* OH-terminated α-cristobalite SiO2(101) with 4.9 single Si-OH groups per nm², band of the Si-O stretch of OH bonded to Si (mixed with the motion of the slab's own bonds; bend of OH bonded to Si; the higher in wavenumber of 2 such; 2 modes per cell) at the reacting site before the step O-MoCl4* + BEt3 → O-MoEtCl3* + BEt2Cl (earlier: MoCl5 binds at O-H and loses Cl as HCl), 1.6 nm² surface cell: r2SCAN+rVV10 (remark: such values missed their lab check in r2SCAN+rVV10) harmonic frequency ω of the band's lowest-frequency mode 963 cm^-1, ω_harm (highest mode of the band) 969 cm^-1